Computed values

At the SG4 level, Ta2W4Mo [R-3m] shows a mean density of states in a window of roughly ±0.4 eV centred on E<sub>F</sub> of 0.411 states/eV per atom.

At the GGA-PBEsol level, iridium substituting for rhodium (Ir<sub>Rh</sub>) in orthorhombic RhCuSiS<sub>4</sub> [No. 74] (1-in-4 replacement) shows a calculated maximum bandgap in the neighbourhood of the Fermi energy of 0.901 eV and a calculated energy gap between occupied and unoccupied states of 0.901 eV.

According to r2SCAN meta-GGA, tetragonal Al<sub>2</sub>Zr<sub>2</sub>Sc<sub>4</sub>SiC [No. 139] has a mean density of states in a window of roughly ±0.4 eV centred on E<sub>F</sub> of 0.424 states/eV per atom, a Hill shear modulus of 60.44 GPa, a Young's modulus (Voigt–Reuss–Hill average) of 148.8 GPa, an energy of mixing ΔE<sub>mix</sub> (reference states: Sc<sub>2</sub>ZrAlC and Sc<sub>2</sub>ZrAlSi, both in space group P4/mmm) of 0.596 meV per atom, a Poisson's ratio ν<sub>H</sub> in the Hill approximation of 0.231 and a polycrystalline P-wave velocity of 6.918 km/s.

At the LDA+U level, a neutral V vacancy (4-fold site) in MgV4O10 [P-1] (30-atom cell) shows a M<sub>tot</sub> per cell of 1 Bohr magnetons and a max. atomic spin moment m<sub>s</sub> of 0.627 Bohr magnetons.

At the HSE06 hybrid DFT level, monoclinic Fe<sub>2</sub>Y<sub>2</sub>CSi<sub>2</sub> [No. 12] shows an average volume per atom of 15.0 A^3/atom.

At the r2SCAN+SOC level, Al substituting for Ga in AgCd2GaS2Se2 [Pm] (1 in 4) (remark: doubtful: it includes the strain energy of another functional's geometry) shows a ΔE<sub>sub</sub> of -0.87 eV.

At the r2SCAN meta-GGA level, hexagonal Ta [No. 194] shows a mean density of states in a window of roughly ±0.4 eV centred on E<sub>F</sub> of 0.696 states/eV per atom.

According to r2SCAN meta-GGA, tetragonal Hf<sub>4</sub>NbZn<sub>5</sub> intermetallic [No. 123] (remark: doubtful) has a mean density of states in a window of roughly ±0.2 eV centred on E<sub>F</sub> of 0.429 states/eV per atom.

According to GGA-PBEsol, aluminum substituting for zinc (Al<sub>Zn</sub>) in monoclinic potassium lithium zinc oxide KLiZnO<sub>2</sub> [No. 12] (1-in-6 replacement) has a ΔE<sub>sub</sub> of -2.09 eV.

At the HSE06 hybrid DFT level, the (110) facet of monoclinic Au<sub>2</sub>CuSn<sub>4</sub> intermetallic [No. 12] (slab thickness = 3.9 Å) (remark: doubtful: it includes the strain energy of another functional's geometry) shows a surface energy of 0.56 J/m².

At the vdW-DF-cx level, a two-dimensional structure of orthorhombic C<sub>2</sub>N<sub>2</sub>H<sub>5</sub>Cl [No. 36] (3 monolayers) (remark: doubtful) shows a valence band maximum below the vacuum level of 7.40 eV.

According to r2SCAN meta-GGA, the (001) facet of orthorhombic Mg<sub>3</sub>Zn<sub>9</sub>Al<sub>2</sub> intermetallic [No. 71] (slab thickness = 11.7 Å) has a mean density of states in a window of roughly ±0.2 eV centred on E<sub>F</sub> of 0.318 states/eV per atom.